Calculated properties

We ran r2SCAN molecular dynamics on one impact of a neutral 25 eV Ar atom on initially bare W(110), after adding 14.2 F per nm² (incident along the normal, on a line that passes 1.68 Å from F 1.6 Å above the top and 1.37 Å from F 1.3 Å above the top, slab at 0 K, depths below the host's highest atom, negative above it) (remark: one trajectory, not a mean) and found that its kinetic energy of the projectile at t = 1.2 fs is 25.01 eV, its kinetic energy of the projectile at t = 7.1 fs is 24.84 eV, its kinetic energy of the projectile at t = 13 fs is 23.64 eV, its kinetic energy of the projectile at t = 19.1 fs is 19.01 eV, its kinetic energy of the projectile at t = 27.1 fs is 10.79 eV and its kinetic energy of the projectile at t = 38.5 fs is 3.54 eV.

When one impact of a neutral 25 eV Ar atom on hydroxylated (0001) surface of α-Al2O3, with 15.3 nm⁻² bridging OH (incident along the surface normal, on a trajectory passing 1.44 Å from the H atom 0.8 Å above the top and 0.95 Å from the O atom at the top, substrate at 0 K, depth measured down from the topmost host atom, negative above it) is calculated with r2SCAN molecular dynamics (remark: the total energy wasn't well conserved; one trajectory, not a mean), the kinetic energy of the projectile at t = 37.4 fs is 5.11 eV, the kinetic energy of the projectile at t = 52.4 fs is 2.30 eV, the kinetic energy of the projectile at t = 128 fs is 1.20 eV, the kinetic energy of the projectile at t = 168.7 fs is 2.87 eV, the kinetic energy of the projectile at t = 197 fs is 4.44 eV and the kinetic energy of the projectile at t = 224.6 fs is 4.57 eV.

When one impact of a neutral 50 eV Ar atom on β-Si3N4(0001) with 6.0 NH2 and 6.0 NH per nm², after 6.0 exchanges per nm² of NH2 for Cl (incident along the normal, on a line that passes 0.08 Å from H 0.7 Å above the top and 0.49 Å from N 0.1 Å below the top, slab at 0 K, depths below the host's highest atom, negative above it) is calculated with r2SCAN molecular dynamics (remark: one trajectory, not a mean), the kinetic energy of the projectile at t = 0.8 fs is 50.02 eV, the kinetic energy of the projectile at t = 5 fs is 49.95 eV, the kinetic energy of the projectile at t = 9.2 fs is 49.55 eV, the kinetic energy of the projectile at t = 13.4 fs is 48.24 eV, the kinetic energy of the projectile at t = 17.6 fs is 44.36 eV and the kinetic energy of the projectile at t = 22.1 fs is 32.80 eV.

We ran r2SCAN molecular dynamics on one impact of a neutral 15 eV Ar atom on amorphous SiO2 with fluorine, reconstructed (incident along the normal, aimed at a point 0.1 Å from the highest atom, which is F, on a line that passes 0.10 Å from F 0.8 Å above the top and 1.02 Å from Si 0.4 Å below the top, slab at 0 K, depths below the host's highest atom, negative above it) (remark: the total energy wasn't well conserved; one trajectory, not a mean; a learned potential made the glass) and found that its kinetic energy of the projectile at t = 111.8 fs is 0.25 eV, its kinetic energy of the projectile at t = 153.2 fs is 0.28 eV, its kinetic energy of the projectile at t = 279.1 fs is 0.38 eV, its kinetic energy of the projectile at t = 405.1 fs is 0.40 eV, its kinetic energy of the projectile at t = 573.1 fs is 0.17 eV and its kinetic energy of the projectile at t = 699.1 fs is 0.08 eV.

We ran r2SCAN molecular dynamics on one impact of a neutral 50 eV Ar atom on clean Al(100) (impact along the surface normal, target point offset 0.1 Å from the highest Al, initial lateral distances 0.10 Å to top Al and 1.90 Å to subsurface Al (2.1 Å deep), substrate temperature 0 K, depths referenced to the highest host atom, positive inward) (remark: one trajectory, not a mean) and found that its kinetic energy of the projectile at t = 0.8 fs is 50.02 eV, its kinetic energy of the projectile at t = 5 fs is 49.96 eV, its kinetic energy of the projectile at t = 9.2 fs is 49.48 eV, its kinetic energy of the projectile at t = 13.4 fs is 47.30 eV, its kinetic energy of the projectile at t = 18 fs is 28.90 eV and its kinetic energy of the projectile at t = 19.1 fs is 20.02 eV.

When one impact of a neutral 25 eV Ar atom on H/Si(111) at 1 ML on top Si sites with 5.2 H atoms per nm² swapped for Br (incident along the surface normal, on a trajectory passing 0.73 Å from the Br atom 2.2 Å above the top and 0.72 Å from the Si atom at the top, substrate at 0 K, depth measured down from the topmost host atom, negative above it) is calculated with r2SCAN molecular dynamics (remark: one trajectory, not a mean), the kinetic energy of the projectile at t = 1.2 fs is 25.02 eV, the kinetic energy of the projectile at t = 7.1 fs is 24.98 eV, the kinetic energy of the projectile at t = 13 fs is 24.35 eV, the kinetic energy of the projectile at t = 19 fs is 20.29 eV, the kinetic energy of the projectile at t = 26.9 fs is 6.32 eV and the kinetic energy of the projectile at t = 28.5 fs is 5.18 eV.